Crystal; Space group; Method; Result
rhombohedral LiPd2S3 (lithium palladium sulfide); #166; r2SCAN+rVV10; "absolute value of the nuclear quadrupole coupling constant of sulfur 5.89 MHz; highest S NQR frequency 3.06 MHz"
tetragonal Hf2ZrSi2 (hafnium zirconium silicide); #127; r²SCAN; "absolute value of the nuclear quadrupole coupling constant of zirconium 4.61 MHz; highest Zr NQR frequency 1.38 MHz; Vzz(Si) 1.92 ×10²¹ V/m²; η of the EFG at Si 0.66"
rhombohedral ScH2Br; #166; r2SCAN+rVV10; "absolute value of the nuclear quadrupole coupling constant of bromine 52.4 MHz; highest Br NQR frequency 26.2 MHz"
tetragonal MnCo2AuN (manganese cobalt gold nitride); #123; r²SCAN; "absolute value of the nuclear quadrupole coupling constant of cobalt 41.8 MHz; highest Co NQR frequency 8.86 MHz; Vzz(N) -1.09 ×10²¹ V/m²; η of the EFG at N 0.00; absolute value of the nuclear quadrupole coupling constant of nitrogen 0.538 MHz; highest N NQR frequency 0.404 MHz"
orthorhombic Ca2CoB10 (calcium cobalt boride); #55; r²SCAN; "absolute value of the nuclear quadrupole coupling constant of cobalt 106 MHz; highest Co NQR frequency 22.7 MHz"
tetragonal intermetallic CaScInGa; #99; r²SCAN; "absolute value of the nuclear quadrupole coupling constant of scandium 11.1 MHz; highest Sc NQR frequency 2.39 MHz; Vzz(In) -1.35 ×10²¹ V/m²; η of the EFG at In 0.00; absolute value of the nuclear quadrupole coupling constant of indium 25.2 MHz; highest In NQR frequency 4.20 MHz"
orthorhombic intermetallic Mg2Zn2In3; #65; r²SCAN; "absolute value of the nuclear quadrupole coupling constant of zinc 15.7 MHz; highest Zn NQR frequency 4.46 MHz"
hexagonal Sc2AsS; #194; r²SCAN; "absolute value of the nuclear quadrupole coupling constant of arsenic 12.8 MHz; highest As NQR frequency 6.39 MHz; Vzz(S) -0.05 ×10²¹ V/m²; η of the EFG at S 0.00; absolute value of the nuclear quadrupole coupling constant of sulfur 0.085 MHz; highest S NQR frequency 0.043 MHz"